{"formula": "Li4PO4F", "sg": "No. 82", "xc": "r2SCAN meta-GGA", "mass per unit volume [g/cm^3]": 2.45, "signed distance to the hull of all other phases (positive above) [meV per atom]": 21, "cohesive energy [eV atom⁻¹]": 4.88}
{"formula": "NaP", "sg": "P21/c", "xc": "r2SCAN meta-GGA", "mass per unit volume [g/cm^3]": 2.17, "signed distance to the hull of all other phases (positive above) [meV per atom]": -25, "cohesive energy [eV atom⁻¹]": 2.75}
{"formula": "Fe2LiF6", "sg": "No. 136", "xc": "r2SCAN meta-GGA", "mass per unit volume [g/cm^3]": 3.92, "cohesive energy [eV atom⁻¹]": 4.51}
{"formula": "TlHgBa", "sg": "No. 194", "xc": "r2SCAN meta-GGA", "mass per unit volume [g/cm^3]": 9.01, "signed distance to the hull of all other phases (positive above) [meV per atom]": 25, "cohesive energy [eV atom⁻¹]": 2.05, "DOS(E_F) [per eV per atom]": 0.56}